With PBEsol on HSE06 geometries, we obtain for a Co-on-Al substitution (Co<sub>Al</sub>) in corundum (Al<sub>2</sub>O<sub>3</sub>) (charge -2, spin 1, about C3 symmetry, nucleus: O with 3 Al at 1.77 to 1.87 Å and 1 Co at 2.04 Å, 2.04 Å from the atom with the most spin, mean of 3 alike) a ¹⁷O A<sub>iso</sub> of -14.3 MHz, a ¹⁷O anisotropic hfi parameter (A∥ − a)/2 of -3.02 MHz, a nuclear quadrupole coupling constant of ¹⁷O of 2.00 MHz and an atomic spin population (Voronoi partitioning) of 0.023 electrons.
With PBEsol on HSE06 geometries, we obtain for a complex of a Ti-on-Hf substitution and Li in an interstitial position (Ti<sub>Hf</sub>–Li<sub>i</sub>) in monoclinic HfO<sub>2</sub> (space group P2<sub>1</sub>/c, no. 14) (charge -1, spin 1, about C1 symmetry, nucleus: O with 3 Hf at 2.09 to 2.21 Å and 1 Ti at 2.16 Å, 2.16 Å from the atom with the most spin) a ¹⁷O A<sub>iso</sub> of 1.55 MHz, a ¹⁷O anisotropic hfi parameter (A∥ − a)/2 of -1.85 MHz, a nuclear quadrupole coupling constant of ¹⁷O of 0.49 MHz and an atomic spin population (Voronoi partitioning) of 0.058 electrons.
With PBEsol on HSE06 geometries, we obtain for a complex of a N-on-O substitution and a Sr-on-Hf substitution (N<sub>O</sub>–Sr<sub>Hf</sub>) in ordered Hf<sub>0.5</sub>Zr<sub>0.5</sub>O<sub>2</sub> (space group Pc, no. 7) (polar orthorhombic phase, Hf and Zr in alternate (001) planes, charge 0, spin 1/2, on the O site with 2 Hf and 1 Zr at a mean 2.11 Å, about C1 symmetry, nucleus: O with 2 Zr at 2.06 to 2.18 Å and 1 Hf at 2.13 Å, 2.68 Å from the atom with the most spin) a ¹⁷O A<sub>iso</sub> of -9.45 MHz, a ¹⁷O anisotropic hfi parameter (A∥ − a)/2 of -5.92 MHz, a nuclear quadrupole coupling constant of ¹⁷O of 2.02 MHz and an atomic spin population (Voronoi partitioning) of 0.037 electrons.
With DD-PBE0 on HSE06 geometries, we obtain for an In-on-Sn substitution (In<sub>Sn</sub>) in rutile SnO<sub>2</sub> (space group P4<sub>2</sub>/mnm, no. 136) (charge 0, spin 1/2, about Cs symmetry, nucleus: O with 2 Sn at 2.15 to 2.17 Å and 1 In at 2.29 Å, with the most spin) a ¹⁷O A<sub>iso</sub> of -51.2 MHz, a ¹⁷O anisotropic hfi parameter (A∥ − a)/2 of -131 MHz, a nuclear quadrupole coupling constant of ¹⁷O of -13.5 MHz and an atomic spin population (Voronoi partitioning) of 0.891 electrons.
With DD-PBE0 on HSE06 geometries, we obtain for a complex of a Cl-on-O substitution and an Y-on-Zr substitution (Cl<sub>O</sub>–Y<sub>Zr</sub>) in monoclinic ZrO<sub>2</sub> (space group P2<sub>1</sub>/c, no. 14) (charge +1, spin 1/2, on the O site with 3 Zr at a mean 2.09 Å, about C1 symmetry, nucleus: O with 3 Zr at 2.04 to 2.18 Å, 2.65 Å from the atom with the most spin) (remark: this charge is never the stable one) a ¹⁷O A<sub>iso</sub> of -8.09 MHz, a ¹⁷O anisotropic hfi parameter (A∥ − a)/2 of -8.81 MHz, a nuclear quadrupole coupling constant of ¹⁷O of -0.90 MHz and an atomic spin population (Voronoi partitioning) of 0.051 electrons.